r²SCAN gives GaAl3N4 in Cm a Pugh's ratio B/G of 1.63, a speed of longitudinal sound waves of 9.68 km s⁻¹, a transverse speed of sound of 5.62 km s⁻¹, an average sound speed v_avg of 6.24 km s⁻¹, a Debye temperature θD of 844 K and a κL,min of 2.4 W/mK.
r²SCAN gives quasi-skutterudite Ca3Co4Sn13 (remark: metallic, and in good metals electrons carry most of the heat) a Pugh's ratio B/G of 2.67, a speed of longitudinal sound waves of 3.98 km s⁻¹, a transverse speed of sound of 1.99 km s⁻¹, an average sound speed v_avg of 2.23 km s⁻¹, a Debye temperature θD of 238 K and a κL,min of 0.57 W/mK.
r²SCAN predicts that LaScZnGa in F-43m (remark: metallic, and in good metals electrons carry most of the heat) has a Pugh's ratio B/G of 1.72, a speed of longitudinal sound waves of 4.46 km s⁻¹, a transverse speed of sound of 2.55 km s⁻¹, an average sound speed v_avg of 2.83 km s⁻¹, a Debye temperature θD of 298 K and a κL,min of 0.66 W/mK.
r²SCAN predicts that Ca2LaRuO6 in P2_1/c has a Pugh's ratio B/G of 2.43, a speed of longitudinal sound waves of 6.36 km s⁻¹, a transverse speed of sound of 3.28 km s⁻¹, an average sound speed v_avg of 3.67 km s⁻¹, a Debye temperature θD of 458 K and a κL,min of 1.3 W/mK.
r²SCAN gives ScNiRuSi2 in I-4m2 (remark: metallic, and in good metals electrons carry most of the heat) a Pugh's ratio B/G of 1.95, a speed of longitudinal sound waves of 6.93 km s⁻¹, a transverse speed of sound of 3.83 km s⁻¹, an average sound speed v_avg of 4.26 km s⁻¹, a Debye temperature θD of 519 K and a κL,min of 1.4 W/mK.
r²SCAN predicts that Zr5Pb3Se in P63/mcm (remark: metallic, and in good metals electrons carry most of the heat) has a Pugh's ratio B/G of 1.73, a speed of longitudinal sound waves of 4.52 km s⁻¹, a transverse speed of sound of 2.58 km s⁻¹, an average sound speed v_avg of 2.87 km s⁻¹, a Debye temperature θD of 303 K and a κL,min of 0.68 W/mK.
r2SCAN+U predicts that NiHfF6 in R-3 has a Pugh's ratio B/G of 0.56, a speed of longitudinal sound waves of 3.13 km s⁻¹, a transverse speed of sound of 2.27 km s⁻¹, an average sound speed v_avg of 2.46 km s⁻¹, a Debye temperature θD of 302 K and a κL,min of 0.73 W/mK.
r²SCAN predicts that KCd4P3 in R-3m has a Pugh's ratio B/G of 1.75, a speed of longitudinal sound waves of 3.98 km s⁻¹, a transverse speed of sound of 2.27 km s⁻¹, an average sound speed v_avg of 2.52 km s⁻¹, a Debye temperature θD of 258 K and a κL,min of 0.56 W/mK.
r²SCAN predicts that double perovskite LiSr2ReO6 in Fm-3m has a Pugh's ratio B/G of 1.74, a speed of longitudinal sound waves of 5.39 km s⁻¹, a transverse speed of sound of 3.07 km s⁻¹, an average sound speed v_avg of 3.42 km s⁻¹, a Debye temperature θD of 443 K and a κL,min of 1.2 W/mK.
r²SCAN predicts that Y12Co5Al in Immm (remark: metallic, and in good metals electrons carry most of the heat) has a Pugh's ratio B/G of 1.77, a speed of longitudinal sound waves of 4.33 km s⁻¹, a transverse speed of sound of 2.46 km s⁻¹, an average sound speed v_avg of 2.73 km s⁻¹, a Debye temperature θD of 280 K and a κL,min of 0.61 W/mK.
r²SCAN gives Sr2NiRh4As3 in P-4m2 (remark: metallic, and in good metals electrons carry most of the heat) a Pugh's ratio B/G of 2.72, a speed of longitudinal sound waves of 4.85 km s⁻¹, a transverse speed of sound of 2.41 km s⁻¹, an average sound speed v_avg of 2.70 km s⁻¹, a Debye temperature θD of 306 K and a κL,min of 0.78 W/mK.
r2SCAN+U predicts that BaNi2(AsO4)2 in R-3 has a Pugh's ratio B/G of 1.54, a speed of longitudinal sound waves of 4.97 km s⁻¹, a transverse speed of sound of 2.94 km s⁻¹, an average sound speed v_avg of 3.25 km s⁻¹, a Debye temperature θD of 412 K and a κL,min of 1.1 W/mK.